Computed values

* rhombohedral CuAg₃O₂ in R3̄m: MACE-MPA-0 (machine-learned potential) shear modulus (VRH average) 1.86 GPa, aggregate Young's modulus Y (VRH) 5.53 GPa, Γ-point frequency of the computational cell's topmost phonon branch 580.9 cm^-1, mixing energy relative to Cu₂O and Ag₂O in the Pn3̄m structure -11.85 meV atom⁻¹, ν_VRH 0.486
* orthorhombic CdInGaO₄ in Imma: DFT-r2SCAN shear modulus (VRH average) 53.94 GPa, aggregate Young's modulus Y (VRH) 145.4 GPa, mixing energy relative to CdIn₂O₄ and CdGa₂O₄ in the Fd3̄m structure 17.93 meV atom⁻¹
* monoclinic Hf₂ZrS₂Se₄ in Cm: SevenNet-0+D3(BJ) (machine-learned potential) shear modulus (VRH average) 21.16 GPa, aggregate Young's modulus Y (VRH) 53.27 GPa, ν_VRH 0.259
* HfTiGeSi3 in C2: PET-OMat-S (machine-learned potential) shear modulus (VRH average) 87.99 GPa, aggregate Young's modulus Y (VRH) 214.4 GPa, ν_VRH 0.218, polycrystalline longitudinal sound velocity 6.016 km s⁻¹, aggregate shear-wave velocity VS 3.611 km s⁻¹, Debye temperature from elastic wave velocities 474.8 K